First-principles data

We ran PET-OMAD-S (machine-learned potential) on BaAg2AlSe4 (I-42m) and found that its V/N is 25.1 Å³ per atom.